First-principles data

r2SCAN-L predicts that Au2Al [Fm-3m] has a volume per atom of 18.7 Å³/atom. PBEsol gives Sc<sub>2</sub>Y<sub>2</sub>CAs<sub>2</sub> [No. 139] a calculated E<sub>gap</sub> of 0.00 eV.